Simulation summary

Mg4Te3SO16 (P-43m) by r²SCAN -> onset of strong absorption (10 per μm) 4.769 eV, reflectance at 589 nm 3.510 %, refractive index at 589 nm 1.461, extinction coefficient at 589 nm 0.000, refractive index at 193 nm 1.331, extinction coefficient at 193 nm 0.012
orthorhombic ordered Cd₀.₇₅Zn₀.₂₅S₀.₅Se₀.₅ (Amm2, #38), (010) surface, 5.3 Å thin film by LDA -> electron affinity 3.87 eV
monoclinic SrRh₂Bi₂ (P2₁/m, #11) by HSE -> calculated band gap 0.00 eV
monoclinic ordered Zr₀.₅Ti₀.₅Se₂ (P2/m, #10) by r²SCAN+SOC -> density of states within about 0.4 eV of the Fermi level 0.210 states/eV per atom